Simulation summary

When SrNiSb (P63/mmc) is calculated with r2SCAN+rVV10, the absorption of a small sphere in water (400 to 700 nm) is 27 μm²/μm³ and the absorption of a small sphere in water (700 to 1350 nm) is 8.8 μm²/μm³.

When Sr<sub>12</sub>Mn<sub>6</sub>O<sub>23</sub> (P-1, #2) is calculated with r2SCAN+U shifted to the HSE06 gap, the refractive index at long wavelengths is 2.18, the electronic permittivity is 4.77, the refractive index at 589 nm is 2.36, the birefringence at long wavelengths is 0.014, the birefringence at 589 nm is 0.099 and the onset of direct absorption at 1 per μm is 2.03 eV.

We ran r2SCAN+rVV10 shifted to the HSE06 gap on chalcopyrite AGSe and found that its refractive index at 589 nm (across c) is 3.02 and its refractive index at 589 nm (along c) is 2.88. Experiment gives it a refractive index of 2.614 (chalcopyrite, single crystal, at 5300 nm, in the basal plane) and a refractive index of 2.6792 (at 1064 nm, along c, 298 K).

When Mo<sub>2</sub>Pt (I4<sub>1</sub>/amd, #141) is calculated with DFT-r2SCAN, the reflectance (450 nm) is 61 %, the reflectance (550 nm) is 63 %, the reflectance (633 nm) is 67 % and the reflectance (650 nm) is 68 %.

When Ti<sub>4</sub>CrRh<sub>3</sub> (P4/mmm, #123) is calculated with DFT-r2SCAN, the magnetisation is 0.046 T and the spin polarisation at Fermi level is -19 %.

We ran r2SCAN shifted to the HSE06 gap on Cu<sub>2</sub>MnGeTe<sub>2</sub>S<sub>2</sub> (Fmm2, #42) and found that its computed onset above band gap is 0.24 eV, its onset of direct absorption at 10 per μm is 1.59 eV, its direct absorption at 589 nm is 20 per μm and its efficiency of an ideal solar cell 0.5 μm thick by direct absorption is 25.9 %.

When MgZrAgIn (Pmmm, #47) is calculated with DFT-r2SCAN, the energy of formation is -0.2 eV per atom.

We ran r2SCAN+rVV10 on C22H34Al2N2 (P-1) and found that its volume is 9 Å³ per atom.

We ran DFT-r2SCAN on Sr<sub>3</sub>Rh<sub>2</sub>Zn<sub>9</sub> (Immm, #71) and found that its nearest neighbours (Zn–Zn) is 2.54 Å, its nearest neighbours (Rh–Zn) is 2.61 Å, its nearest neighbours (Sr–Zn) is 3.08 Å and its nearest neighbours (Sr–Rh) is 3.20 Å.

When C<sub>10</sub>H<sub>12</sub>CoN<sub>2</sub>O<sub>8</sub>S<sub>2</sub> (C2/c, #15) is calculated with r2SCAN+rVV10 shifted to the HSE06 gap, the refractive index at long wavelengths is 1.64, the electronic permittivity is 2.71, the refractive index at 589 nm is 1.67, the birefringence at long wavelengths is 0.106, the birefringence at 589 nm is 0.115 and the Abbe number is 46.

We ran DFT-HSE06 on Mn<sub>3</sub>O(PO<sub>4</sub>)<sub>3</sub> (P2<sub>1</sub>/m, #11) and found that its computed least direct gap is 0.91 eV.

When Dy<sub>6</sub>FeTe<sub>2</sub> (P-62m, #189) is calculated with r2SCAN+rVV10, the electrons per atom (filled shells, Te 5p) is 4.3 and the band centre from the Fermi level (filled shells, Te 5p) is -4.48 eV.

When xenon tetrafluoride (XeF<sub>4</sub>) (P2<sub>1</sub>/c, #14) is calculated with r2SCAN+rVV10, the mean Bader charge (Xe) is 2.34 e and the mean Bader charge (F) is -0.58 e.

We ran DFT-r2SCAN on LaRuZnGa<sub>2</sub> (P4/mmm, #123) and found that its electrons per atom (filled shells, La 5d) is 2.3, its band centre from the Fermi level (filled shells, La 5d) is -2.24 eV, its electrons per atom (filled shells, La 4f) is 0.2, its band centre from the Fermi level (filled shells, La 4f) is -1.59 eV, its electrons per atom (filled shells, Ru 4d) is 7.7 and its band centre from the Fermi level (filled shells, Ru 4d) is -2.72 eV.

We ran DFT-r2SCAN on Ni<sub>5</sub>Zn<sub>2</sub> (Cccm, #66) and found that its computed band gap is 0.0 eV.

We ran DFT-r2SCAN on K<sub>2</sub>ZnCr<sub>2</sub>O<sub>8</sub>·2H<sub>2</sub>O (C2/c, #15) and found that its bulk over shear modulus is 1.92, its longitudinal sound speed is 4.56 km/s, its transverse sound speed is 2.53 km/s, its mean sound speed is 2.82 km/s, its Debye temperature is 365 K and its minimum lattice thermal conductivity is 1.0 W/(m K).